First-principles data

When triclinic ordered AgGaS1.5Te0.25Se0.25 (P1, No. 1) is calculated with PBEsol+D3(BJ) (remark: doubtful: it includes the strain energy of another functional's geometry), the energy of mixing from Ag2Ga2S3Se and Ag2Ga2S3Te in the C2 structure is 1.990 meV/atom.